DFT results

1. clean Pt(111) compared with amorphous SiO2 with an OH density of 4.1 nm⁻², initial uptake of tricarbonyl(trimethylenemethane)ruthenium after the inhibitor (dimethylamino)trimethylsilane (100 Pa; a layer with a one-molecule gap in each cell wherever it stays), p_precursor = 10 Pa: transition-state theory on optB88-vdW//r2SCAN+rVV10 (no better than guessing on published processes) (remark: r2SCAN+rVV10 missed its lab check on sticking probabilities; first steps on ideal surfaces, not a film's selectivity; one patch of a glass that a learned potential made; the reference surface relaxed to a lower form; the slab has a lower form; this approach missed its lab check on selectivity; uptake on Pt(111) may be too high; uptake on SiO2 is rough) log10 of the uptake rate ratio of Pt(111) to SiO2 at 150 °C 15.8